First-principles data

At the r2SCAN level, a Zn atom (bonded to 4 O; 2.42 Å from the defect) at interstitial H (charge +1; as a hydroxyl; nearest metals Ga at 2.4 Å, Zn at 2.4 Å, Zn at 2.5 Å, Zn at 2.9 Å and Zn at 3.0 Å) in Ga-Zn-O in the amorphous phase (Ga:Zn at. ratio 1:2) (remark: such values missed their lab check; a learned potential made the glass; includes a lasting rearrangement of the glass) shows a ⁶⁷Zn quadrupole coupling C_Q (eQV_zz/h) of -12.8 MHz and an electric field gradient asymmetry parameter of 0.32.